Computed values

crystal, space group, case, method, atomic volume [Å³/atom]
Li2NbBiO6, R3, -1% biaxial strain in the (0001) plane, PBEsol, 11.6